Computed values

At the hybrid DFT (HSE06) level, the (001) surface plane of monoclinic RhV4 [C2/m] (film thickness 13.1 Å) shows a WF of 3.89 eV.
According to HSE12s+SOC, a (101) film of Ta4GeSi (about 8 Å thick, with Pb for the outermost Ge) has a WF of 4.11 eV.
According to BLYP, the (100) surface plane of tetragonal As2LaNi [P4/nmm] (film thickness 9.9 Å) has a WF of 3.15 eV.
At the hybrid DFT (HSE06) level, a (001)-cut slab of neodymium monotelluride (roughly 10 Å in thickness, outermost Nd sites occupied by Mn) shows a WF of 3.98 eV.
According to MS1, the (110) surface plane of tetragonal Mn2ZnZr3 [P4/mmm] (film thickness 9.0 Å) has a WF of 4.00 eV.
At the BEEF-vdW level, the (100) surface plane of tetragonal CuGa2LaZn [I-4m2] (film thickness 8.5 Å) shows a WF of 3.79 eV.
According to r²SCAN+rVV10, the (100) surface plane of tetragonal Al2SiZr [I4/mmm] (film thickness 7.7 Å) has a WF of 4.44 eV.
At the WC level, the (110) surface plane of tetragonal Fe3MnNi3Pt [P4mm] (film thickness 5.5 Å) shows a WF of 4.53 eV.
According to hybrid DFT (HSE06), a (001)-cut slab of Ni4Rh3 (around 12 Å thick, {100} surface in the parent cubic setting) (remark: doubtful) has a WF of 4.81 eV.
At the mTASK level, the (11-20) surface plane of rhombohedral AsHgP [R3m] (film thickness 20.3 Å) (remark: doubtful: the cells may differ in a second way, such as a distortion that only some of them made, so their differences needn't come from the stated change) shows a WF of 4.75 eV.
According to vdW-DF-C09, the (010) surface plane of monoclinic MoTa2W4 [Cm] (film thickness 9.0 Å) has a WF of 4.45 eV.
According to BEEF-vdW, the (0001) surface plane of trigonal CuHf2Zn6 [P-3m1] (film thickness 11.1 Å) has a WF of 4.65 eV.
According to hybrid DFT (HSE06), a (111) film of YbIn3 (about 8 Å thick) has a WF of 3.59 eV.
At the DFT (PBEsol) level, the (100) surface of NbWGe2Si2 [C2/m] (12.2 Å film) shows a WF of 4.28 eV.
At the hybrid DFT (HSE06) level, the (0001) surface plane of trigonal CdSb2 [P-3m1] (film thickness 11.0 Å) shows a WF of 5.38 eV.
According to DFT (r2SCAN), the (001) surface of B20 CrGe [P213] (9.4 Å film) (remark: doubtful) has a WF of 4.26 eV.
At the DFT (r2SCAN) level, the (110) surface of Fe5Al4Si [P4/mmm] (8.0 Å film) (remark: doubtful) shows a WF of 4.54 eV.
According to DFT-LDA, the (0001) surface of Mg4NiCu2 [R-3m] (21.0 Å film) has a WF of 3.53 eV.
At the DFT (PBEsol) level, the (110) surface plane of tetragonal InNb2Ru3 [P4/mmm] (film thickness 6.7 Å) shows a WF of 4.65 eV.
According to DFT (r2SCAN), the (110) surface of Ru2Ir3Zn [P4/mmm] (5.7 Å film) has a WF of 5.07 eV.
At the r²SCAN+SOC level, the (11-20) surface plane of hexagonal CMo2Ta [P6_3/mmc] (film thickness 7.5 Å) shows a WF of 3.89 eV.
According to HSE03, the (10-10) surface plane of hexagonal Ga3NiSn2Y3 [P-62m] (film thickness 18.7 Å) has a WF of 3.44 eV.
At the DFT (r2SCAN) level, the (100) surface plane of monoclinic AgPd2Sn8 [C2/m] (film thickness 8.2 Å) shows a WF of 4.33 eV.
According to DFT (PBEsol), a (100)-cut slab of BCPdY (film thickness ~9 Å, plane indexed on the ordered lattice, Rh replacing the outermost Pd atoms) has a WF of 3.91 eV.
At the hybrid DFT (HSE06) level, the (010) surface of Fe2PtNi4 [Cm] (5.1 Å film) shows a WF of 4.33 eV.
According to DFT (r2SCAN), the (001) surface plane of orthorhombic Co5Mn6Ni [Immm] (film thickness 18.0 Å) has a WF of 4.34 eV.
At the DFT (r2SCAN) level, the (10-10) surface of PdNi5 [P-62m] (11.3 Å film) shows a WF of 4.30 eV.
According to HISS, a (001)-cut slab of calcium iridate (slab thickness of about 10 Å) (remark: doubtful: this k-mesh is coarse for a metal) has a WF of 5.18 eV.
At the DFT (r2SCAN) level, the (100) surface plane of orthorhombic CuIrZr [Cmcm] (film thickness 6.3 Å) shows a WF of 4.40 eV.
According to hybrid DFT (HSE06), the (11-20) surface plane of rhombohedral Ru4Ti3Zn [R-3m] (film thickness 10.7 Å) has a WF of 4.43 eV.
At the DFT (PBEsol) level, the (311) surface plane of cubic Cu3Sn [Pm-3m] (film thickness 10.3 Å) shows a WF of 4.50 eV.
At the hybrid DFT (HSE06) level, the (0001) surface plane of rhombohedral Al2Ga2Rh3 [R-3m] (film thickness 13.5 Å) (remark: doubtful) shows a WF of 4.59 eV.